Task: estimate the RPA@r2SCAN result for NbO₄W [Pm, #6] (remark: doubtful: the cell and its end members may not have kept one structure).
Answer: formation energy referenced to the R3m phases of NbO₂ and WO₂ 12.00 meV atom⁻¹